Computed values

crystal, case, functional, result
ordered In0.5Ga0.5As, "struck In lattice atom, CuAu-ordered ZB, knock-on atom with 4 As neighbours, 144-atom box at 0 K, near-[100] recoil (≈3° off), 56° off the nearest bond, undeflected path passing 1.9 Å from the As atom 4.5 Å ahead, single 18.8 eV recoil run", r2SCAN molecular dynamics, recoil atom kinetic energy after 835.47 fs 0.05 eV
BN, "struck B lattice atom, hexagonal BN structure, bonded to 3 N, 192-atom cell at 0 K, at r2SCAN+rVV10's lattice, kicked about 3° off [11-20], 33° from pointing at a bonded neighbour, on a line that passes 0.1 Å from the B atom 2.5 Å ahead, one trajectory after a recoil of 81 eV", r2SCAN molecular dynamics, recoil atom kinetic energy after 22.48 fs 1.58 eV; recoil atom kinetic energy after 34.98 fs 1.72 eV; recoil atom kinetic energy after 51.52 fs 3.02 eV; recoil atom kinetic energy after 76.46 fs 0.92 eV; recoil atom kinetic energy after 114.05 fs 1.05 eV; recoil atom kinetic energy after 170.71 fs 0.82 eV
HfO2, "struck O lattice atom, m-phase (baddeleyite), a < b < c, β = 99°, 4 hafnium neighbours, supercell of 192 atoms at 0 K, launched ~3° off one bond's line, facing away from that neighbour, 43° from pointing at a bonded neighbour, angle to c 129°, closest approach of the path line 0.9 Å to the O atom 3.7 Å ahead, single 35.7 eV recoil event", r2SCAN molecular dynamics, recoil atom kinetic energy after 2.71 fs 33.47 eV; recoil atom kinetic energy after 3.81 fs 31.49 eV; recoil atom kinetic energy after 5.49 fs 27.80 eV; recoil atom kinetic energy after 8.5 fs 23.55 eV; recoil atom kinetic energy after 12.46 fs 22.46 eV; recoil atom kinetic energy after 18.64 fs 20.46 eV
Sb2Te3, "struck Te lattice atom, tetradymite structure, PKA bonded to 6 Sb, 140-atom supercell at 0 K, r2SCAN+rVV10 lattice constants, recoil direction [-0.35 1 -0.65 0.03], 36° off the nearest bond direction, impact parameter 0.9 Å to the Te atom 4.2 Å ahead, single trajectory at a PKA energy of 10.9 eV", r2SCAN molecular dynamics, recoil atom kinetic energy after 880.35 fs 0.48 eV; recoil atom kinetic energy after 1322.85 fs 0.02 eV